Simulation summary

At the MS-B86bl level, ordered Ta0.5Nb0.5MoSe4 (Cm) shows a theoretical energy gap of 0.00 eV.
According to DFT-HSE06, KYIn2I6 (R3) has a lattice parameter along the a axis of 8.626 angstrom and a c-axis lattice parameter of 22.31 angstrom.
At the PBEsol+DMFT level, the neutral S_Sn defect in SnVS4 (P2/c) (24-atom cell) shows a largest long-lived d-shell local moment in the paramagnetic state of 1.365 μB and a largest equal-time local magnetic moment of any d shell of 2.104 μB.
According to DFT (LDA), the (001) face of AgBa2O4 (I4/mmm) (6.4 Å film) has a vacuum work function of 3.37 eV.
According to Hartree-Fock, the P_Zn defect in kesterite ZnCu2GeS4 (1 in 5) has a net spin magnetization integrated over the cell of 1 μB and a maximum atom-resolved spin moment of 0.438 μB.
At the DFT-r2SCAN level, a neutral P interstitial in RaIn2P2 (P63/mmc) (30-atom cell) shows a theoretical energy separation between the highest filled and lowest empty states of 0.000 eV.
According to DFT-PBEsol, the (110) surface of IrRhZnAl (F-43m) (6.3 Å film) has a vacuum work function of 4.93 eV.
At the DFT-r2SCAN level, ordered CsCdBr2.5Cl0.5 (I4/mmm) shows a crystal density of 4.622 g/cm³, an average nearest-neighbor distance of 2.952 angstrom, a lattice parameter along the a axis of 7.843 angstrom, a c-axis lattice parameter of 10.81 angstrom, a Cl–neighbour distance averaged over the 2 closest atoms of 2.639 angstrom and a Br–neighbour distance averaged over the 2 closest atoms of 2.772 angstrom.
At the PET-OMat-S (machine-learned potential) level, the Au_Ag defect in Ag3Sr7 (P63mc) (1 in 12) shows a ΔE_sub of -1.07 eV.
At the DFT-r2SCAN level, Al4Cr2Zr (I4/mmm) (remark: doubtful: the cells may differ in a second way, such as a distortion that only some of them made, so their differences needn't come from the stated change) shows an electronic DOS in a window of about ±0.4 eV centered on the Fermi energy of 0.679 states/eV per atom.
According to r2SCAN+rVV10, a 2D sheet of MnMg2Cl6 (C2/m) (1 layer) has a VBM depth below vacuum of 6.92 eV.
At the DFT-PBEsol level, the Ge_Al defect (site 2 of 2) in Al3CuTi4 (P4/mmm) (1 in 12) shows an electronic DOS in a window of about ±0.4 eV centered on the Fermi energy of 0.882 states/eV per atom.